Computed values

[LAK ΔSCF on r2SCAN geometries] amorphous In-Ga mixed oxide with a molar In-to-Ga ratio of 1:2, hydroxyl's O at an O vacancy holding two H (charge +2) (remark: a learned potential made the glass; without the cell's charged background, about 0.2 eV higher per unit of positive charge; some sites aren't minima in HSE06; some sites include a lasting rearrangement of the glass): avg. ΔBE(O 1s) (8 sites, vs. mean O BE of the defect-free film) = 1.38 eV, XPS binding-energy shift of O 1s from the oxygen average in the defect-free film (lowest value among 8 sites) = 0.82 eV, O 1s core-level shift (CLS) from the mean O 1s BE of the defect-free film, maximum across 8 sites = 2.08 eV
[PBEsol ΔSCF on r2SCAN geometries] monoclinic HfO2 (space group #14), lanthanum–fluorine defect pair (LaHf–FO), charge 0, on the O site with 3 Hf at 2.04 to 2.14 Å, atom: O with 2 Hf at 1.98 to 2.09 Å and 1 La at 2.24 Å, 2.2 Å from the defect (remark: such values missed their lab check): O 1s core-level shift relative to the same site in the perfect crystal = -0.37 eV, O 1s core-level binding energy shift relative to the average over O sites in the perfect crystal = -0.61 eV
[r2SCAN ΔSCF on HSE06 geometries] nitrided SiO2 layer on the basal faces of 4H-SiC, O atom (bonded to 2 Si at 1.61 to 1.68 Å with an angle of 125°; 2.5 Å from the defect's centre; 0.9 Å into the amorphous SiO2 from the interface at the Si face (0001) of 4H-SiC) at an O vacancy with added H (charge +1; 0.8 Å into the amorphous SiO2 from the interface at the Si face (0001) of 4H-SiC) in a stack (remark: atoms' shifts narrowly missed their lab check; one small model of the interface; a lower structure may be missing): ΔBE (O 1s, same atom, with defect minus without) = 1.03 eV
[r2SCAN ΔSCF on r2SCAN+rVV10 geometries] silylated SiO2 (α-cristobalite, (101) face) with 2.4 –OSi(CH₃)₃ and 2.4 residual OH per nm², O atom (in a molecule with no bond to the surface; bonded to C; accepting 2 H bonds from O) of intact adsorbed 2,2,6,6-tetramethyl-3,5-heptanedione (enol), areal coverage of 0.61 per square nanometer (remark: not checked against measurements; one of several forms of this termination): core-level O 1s binding-energy shift (relative to O bonded to C in gaseous Hthd) = 0.02 eV, initial-state part of the O 1s shift (relative to O bonded to C in gaseous Hthd) = 0.82 eV, final-state (screening) part of the O 1s shift (relative to O bonded to C in gaseous Hthd) = -0.80 eV
[HSE06 ΔSCF] amorphous HfO2 on an amorphous In2O3 substrate, O atom (bonded to 3 In at 2.02 to 2.05 Å; 3.1 Å from the defect's centre; 3.0 Å into the amorphous In2O3 from the interface) at an In vacancy with added 3 H (charge +2; 3.5 Å into the amorphous In2O3 from the interface) in a stack (remark: atoms' shifts narrowly missed their lab check; one small model of the interface; includes a wider rearrangement of the stack): ΔBE (O 1s, same atom, with defect minus without) = -0.23 eV
[r2SCAN ΔSCF on HSE06 geometries] SiO2/GaN(1-100) interface, O atom (bonded to 1 Si at 1.60 Å and 1 Ga at 1.84 Å with an angle of 129°; 2.9 Å from the defect's centre; 1.0 Å into the amorphous SiO2 from the interface) at an N vacancy (charge -1; 0.6 Å into the GaN from the interface) in a stack (remark: atoms' shifts narrowly missed their lab check; one small model of the interface): O 1s CLS vs. mean BE inside defect-free a-SiO2 = -2.16 eV
[r2SCAN ΔSCF] amorphous multicomponent oxide with In, Ga and Zn cations in a mole ratio of 1:4:1, O atom (neighbours Ga at 1.81 Å (which has 4 O), Zn at 1.93 Å (4 O), Ga at 2.02 Å (4 O); 2.62 Å from the defect) at interstitial H (charge -1; as H on metal; nearest metals Ga at 1.6 Å, Zn at 2.7 Å, Ga at 3.1 Å, Ga at 3.2 Å and Zn at 3.3 Å) (remark: not checked against measurements; a learned potential made the glass; usually not the lowest form at this charge; without the cell's charged background, about 0.2 eV higher per unit of positive charge): O 1s core-level shift (CLS) from the mean O binding energy in the pristine film = -0.51 eV
[r2SCAN ΔSCF] amorphous HfO2 capacitor with TaN(001) electrodes and 4.8 excess O atoms per nm², O atom (bonded to 2 Hf at 2.01 to 2.18 Å and 1 Ta at 2.03 Å; 2.2 Å from the defect's centre; 2.1 Å into the amorphous HfO2 from the electrode's outer plane) at interstitial H (1.8 Å into the amorphous HfO2 from the electrode's outer plane) in a stack (remark: atoms' shifts narrowly missed their lab check; one small model of the interface; the stack has a lower, rebuilt form): ΔBE (O 1s, same atom, with defect minus without) = -0.32 eV
[PBEsol ΔSCF on r2SCAN geometries] hexagonal La2O3, hydrogen–silicon defect pair (H_i–Si_La), charge +2, atom: O with 1 H at 0.98 Å and 5 La at 2.61 to 2.82 Å, 1.0 Å from the defect (remark: such values missed their lab check): O 1s core-level shift relative to the same site in the perfect crystal = 2.45 eV, O 1s core-level binding energy shift relative to the average over O sites in the perfect crystal = 2.20 eV
[PBEsol ΔSCF on r2SCAN+rVV10 geometries] (2×1)-reconstructed Si0.5Ge0.5(100) with each dimer atom capped by a single Cl, O atom (bonded to Si and Ge of the surface) of reacted RuO4 (split into O2Ru (on Ge and Si), O (on Ge and Si) and O (on Si)), areal coverage of 0.82 per square nanometer (remark: not checked against measurements; one random arrangement of the alloy; other products may be lower): O 1s binding energy shift relative to O bonded to Ru in gas-phase RuO4 = -2.87 eV
[r2SCAN ΔSCF] amorphous In-Zn mixed oxide with a molar In-to-Zn ratio of 2:1, O atom (neighbours In at 2.10 Å (which has 5 O), In at 2.13 Å (5 O), In at 2.20 Å (5 O); 2.62 Å from the defect) at an O vacancy holding one H (charge +1; as H on metal; the missing O was bonded to 4 In; nearest metals In at 2.1 Å, In at 2.2 Å, In at 2.4 Å, In at 2.8 Å and Zn at 3.7 Å) (remark: not checked against measurements; a learned potential made the glass; the structure isn't a minimum in HSE06; without the cell's charged background, about 0.2 eV higher per unit of positive charge): O 1s core-level shift (CLS) from the mean O binding energy in the pristine film = 0.31 eV
[HSE06 ΔSCF on r2SCAN geometries] amorphous multicomponent oxide with In, Ga and Zn cations in a mole ratio of 1:3:6, O atom (neighbours Ga at 1.86 Å (which has 4 O), Zn at 1.99 Å (4 O), Zn at 2.02 Å (3 O), Zn at 2.03 Å (5 O); 2.54 Å from the defect) at an O vacancy holding one H (charge +1; as H on metal; the missing O was bonded to 1 In, 1 Ga and 2 Zn; nearest metals Zn at 1.9 Å, Zn at 2.0 Å, Ga at 2.4 Å, In at 2.4 Å and Zn at 2.9 Å) (remark: not checked against measurements; a learned potential made the glass; without the cell's charged background, about 0.2 eV higher per unit of positive charge): O 1s core-level shift (CLS) from the mean O binding energy in the pristine film = 0.73 eV